Formula & Symmetry & Method & Magnetization M [μ_B/atom] \\
\hline
Y8NiGa2 & C2/m & DFT (r2SCAN) & 0.0 \\
VSiO3 & C2/c, #15 & r2SCAN+U & 0.0 \\
VCr2Rh9 & P4/mmm, #123 & DFT (r2SCAN) & 0.0 \\
YbFeB4 & Pbam, #55 & DFT (r2SCAN) & 0.0 \\
Y6AgIn2 & P42/mnm, #136 & DFT (r2SCAN) & 0.2 \\
TaFe6Al5 & P2/m, #10 & DFT (r2SCAN) & 0.0 \\
V2PtN & Cmcm, #63 & DFT (r2SCAN) & 0.0 \\
TlNpSn2I8 & P2/m & r2SCAN+U & 0.3 \\
Tl2MnScO6 & P1, #1 & DFT (r2SCAN) & 0.0 \\
NiPd9Zn2 & P4/mmm & DFT (r2SCAN) & 0.2 \\
Sc6Ni2As & Immm, #71 & DFT (r2SCAN) & 0.0 \\
Li3Ni2H7 & I4/mmm, #139 & DFT (r2SCAN) & 0.0 \\
Sr2MnO4 & P21/c, #14 & r2SCAN+U & 0.0 \\
Sc2ZrCo4Ge4 & Immm & DFT (r2SCAN) & 0.0 \\
Cs2CuAmBr6 & Fm-3m, #225 & r2SCAN+rVV10 & 0.6 \\
La8In3 & C2/m, #12 & DFT (r2SCAN) & 0.0 \\
CrSbTe & P213 & DFT (r2SCAN) & 1.0 \\
BaTh2NpN5 & Immm & DFT (r2SCAN) & 0.0 \\
W2Mn3Si & P63/mmc, #194 & DFT (r2SCAN) & 0.0 \\
LiTlCo2F8 & Cmmm, #65 & r2SCAN+U & 0.0 \\
TiFe14Ge & Cmmm, #65 & DFT (r2SCAN) & 2.1 \\
NiAs-type cobalt(II) sulfide & P63/mmc, #194 & DFT (r2SCAN) & 0.0 \\
Th2Np2N7 & Fd-3m, #227 & DFT (r2SCAN) & 0.1 \\
Cs3Rb3NiF8 & R-3m & r2SCAN+U & 0.1 \\
MoCrB2 & I41md, #109 & DFT (r2SCAN) & 0.0 \\
Fe2Pt & C2/m & DFT (r2SCAN) & 2.1 \\
Mg4Zr5 & I4/mmm & DFT (r2SCAN) & 0.0 \\
C13H11Cl2CuN3OS & P-1, #2 & r2SCAN+rVV10 & 0.0 \\
Mn24Fe5 & Fmm2, #42 & DFT (r2SCAN) & 0.0 \\
CoMoF6 & R-3 & r2SCAN+U & 0.1 \\
Sc2TiIn & Cmcm & DFT (r2SCAN) & 0.0 \\
La6RuIn2 & P-62m, #189 & DFT (r2SCAN) & 0.2 \\